Computed values

PBEsol gives neutral O(i) in LaHg2 (space group P6/mmm) (biaxially strained by -1% in the (0001) plane, supercell of 36 atoms, lanthanum-rich) (remark: doubtful) an E_form of -3.4 eV.
MACE-MPA-0 (machine-learned potential) predicts that a neutral N vacancy (next to 4 Ga) in Ga2AlN3 (space group P63mc) (48-atom cell, from the pure elements) has an E_form of 3.4 eV.
PBE+D3(BJ) predicts that neutral H(i) in ordered WSe0.5Te1.5 (space group Pm) (24-atom supercell, referenced to the pure elements) has an E_form of 0.6 eV.
rev-vdW-DF2 gives neutral Va(Te) (site 8 of 8) in Ge2BiSb3Te8 (space group Pm) (28-atom supercell, referenced to the pure elements) an E_form of 1.6 eV.
PBE predicts that neutral Va(Zr) (site 2 of 3) in HfZr3CN3 (space group R3m) (32-atom supercell, referenced to the pure elements) has an E_form of 4.8 eV.
MACE-MPA-0 (machine-learned potential) predicts that neutral H(i) in moncheite (PtTe2) (27-atom supercell, Te-rich conditions) (remark: doubtful: it includes the strain energy of another functional's geometry) has an E_form of 1.0 eV.
PBEsol predicts that neutral Va(O) in GeFe2O4 (space group Fd-3m) (28-atom supercell, referenced to the pure elements) has an E_form of 2.9 eV.
PET-MAD-S 1.6 (machine-learned potential) gives neutral Se(Ge) in a sheet of GeSe2 (36-atom supercell, Se-rich conditions) an E_form of 1.8 eV.
PBEsol predicts that a neutral B vacancy in CaB3C3 (space group R3m) (28-atom cell, from the pure elements) has an E_form of 1.1 eV.
LDA gives a neutral Sb-on-Ga antisite (site 2 of 3) in GaAlSb2 (space group Pm) (24-atom cell, from the pure elements) (remark: doubtful) an E_form of 1.8 eV.
vdW-DF-cx gives neutral Va(Te) in WTaSe3Te (space group P3m1) (24-atom supercell, referenced to the pure elements) (remark: doubtful: it includes the strain energy of another functional's geometry) an E_form of 1.8 eV.
r2SCAN predicts that neutral Va(O) (next to 1 Nb and 1 Ta) in TaNbO5 (space group Pm) (+2.4% biaxial epitaxial strain on (001) (ordered-phase indexing), 28-atom simulation cell, elemental phases as reference) has an E_form of 6.1 eV.
r2SCAN gives neutral H(i) in hexagonal close-packed Al (36-atom supercell, referenced to the pure elements) (remark: doubtful: it includes the strain energy of another functional's geometry) an E_form of 0.8 eV.
rSCAN predicts that neutral Va(Ga) (4-fold site) in Ga2CS (space group R3m) (28-atom supercell, referenced to the pure elements) (remark: doubtful: it includes the strain energy of another functional's geometry) has an E_form of 3.0 eV.
PBEsol predicts that neutral Hf(W) in cubic Laves phase HfW2 (24-atom supercell, Hf-rich conditions) has an E_form of 0.5 eV.
SevenNet-l3i5 (machine-learned potential) gives a neutral O vacancy (next to 2 Nb) in Pb2TiNbO6 (space group P4/mmm) (30-atom cell, from the pure elements) an E_form of 5.0 eV.
r2SCAN predicts that a neutral Sb vacancy (next to 1 Al and 3 Ga) in InGa3AlSb5 (space group Cm) (30-atom cell, from the pure elements) (remark: doubtful: it includes the strain energy of another functional's geometry) has an E_form of 3.5 eV.
r2SCAN gives neutral Va(K) in KSnP (space group P63mc) (24-atom supercell, referenced to the pure elements) an E_form of 1.9 eV.
PET-OMat-S (machine-learned potential) predicts that neutral Si(Ge) in ordered Sn0.25Ge0.125Si0.625 (space group Amm2) (32-atom supercell, referenced to the pure elements) has an E_form of 0.0 eV.
PBE+D3 gives neutral Va(Ga) in LiGaS2 (space group R3m) (28-atom supercell, referenced to the pure elements) (remark: doubtful: it includes the strain energy of another functional's geometry) an E_form of 4.6 eV.
r2SCAN gives a neutral vanadium antisite on the Nb site in TaNbVN3 (space group Amm2) (30-atom supercell, referenced to the pure elements) (remark: doubtful: it includes the strain energy of another functional's geometry) an E_form of 0.2 eV.
PBE predicts that neutral Y(La) (site 2 of 3) in La3YO6 (space group Cm) (30-atom supercell, referenced to the pure elements) (remark: doubtful: it includes the strain energy of another functional's geometry) has an E_form of -0.5 eV.
vdW-DF-cx predicts that neutral P(In) (next to 4 As) in In3GaPAs3 (space group Pmm2) (32-atom supercell, referenced to the pure elements) (remark: doubtful: it includes the strain energy of another functional's geometry) has an E_form of 1.9 eV.
PBEsol predicts that neutral Va(In) (site 3 of 3) in In5Ga2P7 (space group Cm) (28-atom supercell, referenced to the pure elements) has an E_form of 3.8 eV.